First-principles data

Crystal, Symmetry, System, measured, Theory, Remark, Result
ordered ZrGeSe0.5S0.5, No. 99, -, -, PET-OMAD-S (machine-learned potential), -, softest optical mode frequency at q = 0 (negative if unstable) 108.1 1/cm
Na2TaNbO6, P4/m, -, -, GGA-PBE, -, softest optical mode frequency at q = 0 (negative if unstable) -151.7 1/cm
Pt5InAs, No. 123, -, -, GGA-PBE, -, softest optical mode frequency at q = 0 (negative if unstable) 63.33 1/cm
Sn2Si3Ge5, Imm2, -, -, LDA, -, softest optical mode frequency at q = 0 (negative if unstable) 56.68 1/cm
Cu2PbGeS4, I-4, +2.4% biaxial strain in the (001) plane, -, r²SCAN, -, softest optical mode frequency at q = 0 (negative if unstable) 41.89 1/cm
ReMn5Pt2, No. 123, -, -, SevenNet-l3i5 (machine-learned potential), doubtful: it relaxed to a cell whose proportions differ from the given one's by over 8%, softest optical mode frequency at q = 0 (negative if unstable) -112.9 1/cm
LiRhIn2, No. 225, -, -, PET-MAD-S 1.6 (machine-learned potential), -, softest optical mode frequency at q = 0 (negative if unstable) 138.4 1/cm
ordered Sn0.125Si0.875, No. 215, -, -, LDA, -, softest optical mode frequency at q = 0 (negative if unstable) 97.35 1/cm
tetragonal barium titanium oxide, No. 99, -, -, SevenNet-0+D3(BJ) (machine-learned potential), -, softest optical mode frequency at q = 0 (negative if unstable) -93.02 1/cm
HfSSe, P2/m, "+1% uniaxial strain along [001], other dimensions held", -, PBE+D3(BJ), -, softest optical mode frequency at q = 0 (negative if unstable) 56.82 1/cm
NbP, I41md, -1.5% uniaxial strain along [001], -, GGA-PBE, -, softest optical mode frequency at q = 0 (negative if unstable) 175.2 1/cm
NbSSe, -, "two-dimensional structure, in-plane ε_xx = ε_yy = +2%", -, r²SCAN, -, softest optical mode frequency at q = 0 (negative if unstable) 149.5 1/cm
NaBiS2, R-3m, -, -, revPBE, -, softest optical mode frequency at q = 0 (negative if unstable) 87.27 1/cm
Sc4YBN6, No. 156, -, -, MACE-MPA-0 (machine-learned potential), -, softest optical mode frequency at q = 0 (negative if unstable) -319.9 1/cm
tetragonal zirconium oxide, -, +1.2% equibiaxial strain in (001), -, rigid-ion Morse (force field), doubtful, softest optical mode frequency at q = 0 (negative if unstable) 407.1 1/cm
titanium(IV) sulfide, No. 194, uniaxially strained by -1.5% along [0001], -, LDA, -, softest optical mode frequency at q = 0 (negative if unstable) 22.66 1/cm
WSSe, -, "two-dimensional structure, in-plane ε_xx = ε_yy = +2%", -, GGA-PBEsol, -, softest optical mode frequency at q = 0 (negative if unstable) 199.2 1/cm
TaTeSe, -, sheet, -, GGA-PBE, -, softest optical mode frequency at q = 0 (negative if unstable) 105.9 1/cm
ordered Hf0.5Ti0.5S2, No. 10, -, -, SevenNet-0+D3(BJ) (machine-learned potential), -, softest optical mode frequency at q = 0 (negative if unstable) 82.89 1/cm
AlB2, P6/mmm, -, -, GGA-PBEsol, -, softest optical mode frequency at q = 0 (negative if unstable) 300.9 1/cm
strontium tin oxide, No. 221, at 20 gigapascals, -, GGA-PBEsol, -, softest optical mode frequency at q = 0 (negative if unstable) 119.0 1/cm; mean high-frequency relative permittivity 3.998; isotropically averaged refractive index n(λ → ∞) 2.000; optical anisotropy Δn (n_e − n_o) 0.000
CsBe2BO3F2, No. 155, -, size of the birefringence 0.058 (at 1014 nm), r²SCAN, -, softest optical mode frequency at q = 0 (negative if unstable) 69.70 1/cm; mean high-frequency relative permittivity 2.237; isotropically averaged refractive index n(λ → ∞) 1.496; optical anisotropy Δn (n_e − n_o) -0.058
V4AlSe8, No. 216, -, -, SevenNet-0 (machine-learned potential), -, softest optical mode frequency at q = 0 (negative if unstable) 67.85 1/cm
HgAg3, No. 221, -, -, LDA, -, softest optical mode frequency at q = 0 (negative if unstable) 91.67 1/cm
PtPdSi2, P21/m, -3% biaxial strain in the (010) plane, -, PET-OMat-S (machine-learned potential), -, softest optical mode frequency at q = 0 (negative if unstable) 35.87 1/cm
ordered Ge0.5Si0.5O2, No. 65, -, -, GGA-PBE, -, softest optical mode frequency at q = 0 (negative if unstable) 178.6 1/cm
Ge5C3, No. 215, uniaxially strained by +2% along [001], -, r²SCAN, -, softest optical mode frequency at q = 0 (negative if unstable) 144.7 1/cm
ordered Mg0.25Cd0.25Zn0.5O, No. 8, -, -, MACE-MPA-0 (machine-learned potential), -, softest optical mode frequency at q = 0 (negative if unstable) 66.11 1/cm
MgGa2S2Se2, C2, -, -, SevenNet-l3i5 (machine-learned potential), -, softest optical mode frequency at q = 0 (negative if unstable) 81.59 1/cm
RhCo, No. 187, -, -, vdW-DF, -, softest optical mode frequency at q = 0 (negative if unstable) 139.2 1/cm
MgZn2SSe2, No. 164, -, -, GGA-PBE, -, softest optical mode frequency at q = 0 (negative if unstable) -107.5 1/cm
In7N2P3As2, No. 8, -, -, MACE-MPA-0+D3(BJ) (machine-learned potential), -, softest optical mode frequency at q = 0 (negative if unstable) 45.25 1/cm